Calculated properties

At the PBE0 level, nitrogen replacing oxygen in YAgPd6O8 in Pm-3, cubic (site fraction 1/16) (remark: doubtful) shows a net spin moment of the cell of 1 μB. According to DFT-r2SCAN, a neutral vacancy on the silicon sublattice (site 2 of 2) in SnSi6C7 in R3, rhombohedral (28 atoms/cell) has a net spin moment of the cell of 2 μB and a largest spin moment on one atom of 0.481 μB. According to BEEF-vdW, molybdenum at a substitutional site in t-selenium (5.56% Mo-doped) has a net spin moment of the cell of 1.995 μB and a largest spin moment on one atom of 1.341 μB. According to TPSS, a neutral vacancy on the chromium sublattice in sodium chromate (Na2CrO4) in I-42m, tetragonal (28 atoms/cell) has a net spin moment of the cell of 6 μB and a largest spin moment on one atom of 1.225 μB. According to r2SCAN+rVV10, Mg substituting for In (site 2 of 2) in ScIn2N3 in Cc (1 in 12) (remark: doubtful) has a net spin moment of the cell of 0.251 μB and a largest spin moment on one atom of 0.075 μB. According to DFT (LDA), a neutral vacancy on the phosphorus sublattice (site 4 of 7) in In2Ga2Al3P7 in R3m, rhombohedral (42 atoms/cell) (remark: doubtful) has a net spin moment of the cell of 0.000 μB and a largest spin moment on one atom of 0.000 μB. At the DFT-r2SCAN level, As substituting for Se in La2OSeF2 in R-3m (1 in 6) shows a net spin moment of the cell of 1 μB and a largest spin moment on one atom of 0.617 μB. According to DFT-PBEsol, a neutral scandium-on-germanium antisite in YScGe2O7 in C2, monoclinic (33 atoms/cell) has a net spin moment of the cell of 1 μB and a largest spin moment on one atom of 0.202 μB. At the PBEsol+SOC level, a neutral vacancy on the aluminum sublattice (site 2 of 5) in GaAl5P2As4 in P3m1, trigonal (48 atoms/cell) (remark: doubtful: the moment doesn't fit the electron count, so bands are partly filled on this k-mesh) shows a net spin moment of the cell of 1.214 μB, a largest spin moment on one atom of 0.223 μB and a largest orbital moment on one atom, in size of 0.001 μB. At the DFT-PBEsol level, a neutral vacancy on the sulfur sublattice in tavorite-type LiNiSO4F (32 atoms/cell) shows a net spin moment of the cell of 0.000 μB and a largest spin moment on one atom of 1.633 μB. According to DFT-HSE06, silver replacing copper in Rb2CuCl2Br2 in P21/c, monoclinic (site fraction 1/4) (remark: doubtful) has a net spin moment of the cell of 4 μB and a largest spin moment on one atom of 0.560 μB. According to DFT (LDA), gallium replacing germanium in SrGeBr4 in C2, monoclinic (site fraction 1/6) has a net spin moment of the cell of 0.999 μB and a largest spin moment on one atom of 0.278 μB. At the DFT-PBEsol level, a neutral vacancy on the fluorine sublattice (site 3 of 3) in CsHPtF6 in C2, monoclinic (36 atoms/cell) shows a net spin moment of the cell of 1 μB and a largest spin moment on one atom of 0.501 μB. At the SCAN+rVV10 level, a neutral vacancy on the beryllium sublattice (site 1 of 2) in Be2Cd2Zn3S7 in Cm, monoclinic (42 atoms/cell) (remark: doubtful: the moment doesn't fit the electron count, so bands are partly filled on this k-mesh) shows a net spin moment of the cell of 1.419 μB and a largest spin moment on one atom of 0.276 μB. According to DFT-r2SCAN, silicon replacing nitrogen (next to 3 Mg and 2 Ta) in Mg2TaN3 in C2/c, monoclinic (site fraction 1/24) has a net spin moment of the cell of 1 μB and a largest spin moment on one atom of 0.103 μB. At the DFT-r2SCAN level, Sc substituting for Zn in ZnWO4 in P2/c (1 in 4) shows a net spin moment of the cell of 1 μB and a largest spin moment on one atom of 0.199 μB. At the DFT (LDA) level, Ge substituting for Sb (site 3 of 4) in Na3InSb2 in P21/c (1 in 16) (remark: doubtful) shows a net spin moment of the cell of 0.334 μB and a largest spin moment on one atom of 0.045 μB. According to PBEsol+SOC, cobalt replacing gold (site 2 of 2) in ScAuO3 in Cmmm, orthorhombic (site fraction 1/6) has a net spin moment of the cell of 2.003 μB, a largest spin moment on one atom of 1.655 μB and a largest orbital moment on one atom, in size of 0.332 μB. According to r2SCAN+rVV10, a neutral vacancy on the iron sublattice in iron tetrachloride (FeCl4) in Cmmm, orthorhombic (40 atoms/cell) has a net spin moment of the cell of 8.001 μB and a largest spin moment on one atom of 3.425 μB. At the r2SCAN+rVV10 level, Cu substituting for Mn in MnGa12 in Im-3 (1 in 4) (remark: doubtful) shows a net spin moment of the cell of 8.87 μB. At the DFT-PBEsol level, Ru substituting for Rh in InRhF6 in R-3 (1 in 4) shows a net spin moment of the cell of 1 μB and a largest spin moment on one atom of 0.630 μB. At the DFT-r2SCAN level, Cr substituting for Ge in CaB2GeO6 in R-3 (1 in 4) shows a net spin moment of the cell of 2 μB and a largest spin moment on one atom of 1.814 μB. At the DFT-PBEsol level, a neutral vacancy on the manganese sublattice in a sheet of manganese disulfide (MnS2) (36 atoms/cell) shows a net spin moment of the cell of 29.03 μB and a largest spin moment on one atom of 2.756 μB. According to DFT-r2SCAN, a neutral vacancy on the phosphorus sublattice (site 2 of 2) in cadmium pyrophosphate (Cd2P2O7) in P-1, triclinic (44 atoms/cell) has a net spin moment of the cell of 3 μB and a largest spin moment on one atom of 0.894 μB.